Calculated properties

LDA run on Ba2ZnO2ClBr (I4mm, #107) finished: mean electronic relative permittivity = 4.193, long-wavelength refractive index (mean over directions) = 2.048, birefringence (extraordinary less ordinary index) = -0.040
PBEsol run on Ga3PO7 (R3m, #160) finished: mean electronic relative permittivity = 3.482, long-wavelength refractive index (mean over directions) = 1.866, birefringence (extraordinary less ordinary index) = 0.016
AM05 run on K2CaCdSb2 (P-4m2, #115) (remark: doubtful) finished: mean electronic relative permittivity = 8.845, long-wavelength refractive index (mean over directions) = 2.974
PBEsol run on MgCdZn2Te4 (P-42m, #111) (remark: doubtful) finished: mean electronic relative permittivity = 8.045, mean lattice thermal conductivity at 300 K = 6.274 W/(m K), lattice thermal conductivity across the c axis at 300 K = 6.391 W/(m K), lattice thermal conductivity along the c axis at 300 K = 6.042 W/(m K), mean lattice thermal conductivity at 300 K with a single isotope of each element = 6.434 W/(m K), long-wavelength refractive index (mean over directions) = 2.836